Simulation summary

DFT (LDA) gives Zr6GeSb2 in P-62c (remark: doubtful: it includes the strain energy of another functional's geometry) an energy relative to the P-62m ordering with 50% unlike pairs of 83.18 meV atom⁻¹. DFT-HSE06 gives W6Si3C2N in P2 a calculated VBM–CBM gap of 0.00 eV.